{"compound": "Mg_Cu substitutional defect at the Σ5(210)[001] STGB in fcc Cu", "system": "one Mg atom per 0.14 nm² of boundary, pulled along its normal at 0 K with the lateral lattice held, 30-site bicrystal 3.6 Å across at its narrowest with boundaries 12 Å apart, strain counted from the clean bicrystal's length, tension positive", "method": "DFT (r2SCAN)", "remark": "not fully relaxed", "stress along the loading direction at 21% strain [GPa]": 8.8}